Crystal & Symmetry & System & Theory & Remark & Result \\
\hline
Ni2GeSi & Pmn21 & (010) surface, 10.7 Å film & optB88-vdW & - & DOS within ~0.2 eV of EF 0.470 states/eV per atom \\
rhombohedral FePd(11-20) surface & R-3m & 6.7 Å film & PBEsol & - & DOS within ~0.2 eV of EF 0.982 states/eV per atom; spin polarisation near the Fermi level -53.68 % \\
NiB & Cmcm & (100) surface, 8.7 Å film & PBE & - & DOS within ~0.2 eV of EF 0.402 states/eV per atom \\
AlN & - & (001) film, about 10 Å thick, with B for the outermost Al & revPBE & - & DOS within ~0.2 eV of EF 0.105 states/eV per atom \\
1T-CrTe2 & - & sheet, 1 layer & PBE & - & DOS within ~0.2 eV of EF 0.540 states/eV per atom; spin polarisation near the Fermi level 62.60 %; maximum spin magnetic moment on a single atom 3.119 Bohr magnetons \\
monoclinic LuNbSe6 & Pm & sheet, 2 layers & vdW-DF-C09 & doubtful & DOS within ~0.2 eV of EF 0.242 states/eV per atom \\
C54 TiSi2(100) surface & - & 4.8 Å film & PBEsol & - & DOS within ~0.2 eV of EF 0.620 states/eV per atom \\
fcc Cu(110) surface & - & 3.8 Å film & LDA & doubtful & DOS within ~0.2 eV of EF 0.356 states/eV per atom \\